Crystal; Case; Method; Remark; Initial-state O 1s binding-energy shift (relative to its element's mean in the defect-free film) [eV]; Initial-state O 1s binding-energy shift (relative to the same atom without the defect) [eV]
a-InGaZnO4 model prepared by cooling at 3 K/ps; "O atom (neighbours Ga at 1.83 Å (which has 4 O), Ga at 1.87 Å (5 O), In at 2.22 Å (5 O); 3.32 Å from the defect) at an O vacancy (charge 0; the missing O was bonded to 2 In and 1 Zn; nearest metals In at 1.8 Å, In at 1.9 Å, Zn at 2.0 Å, Ga at 3.0 Å and Zn at 3.4 Å)"; r2SCAN; "not checked against measurements; a learned potential made the glass; with the core hole its sign may differ"; -0.58; -0.51